We ran PBEsol on Ru₂SrBaO₆ in #123 and found that its volume is 12.3 Å³ per atom. We ran MACE-MPA-0 (machine-learned potential) on Nb₂ScYO₈ in #1 (uniaxial [010] strain of -1.5%, laterally clamped) and found that its energy relative to the unstrained cell is 2.271 meV/atom and its uniaxial stress, positive in tension is -4.067 GPa.